At the mBJ level, InGa4AlN6 (P3m1) shows a harmonic average of the effective mass of holes over crystal directions of 0.815 m0.
At the r²SCAN level, SnCdO₂ (No. 99) shows a harmonic average of the effective mass of holes over crystal directions of 0.857 m0.
According to r²SCAN, GeSi3O8 (C2) has a harmonic average of the effective mass of holes over crystal directions of 2.417 m0.
According to r²SCAN, CeOTe (No. 216) has a harmonic average of the effective mass of holes over crystal directions of 1.280 m0.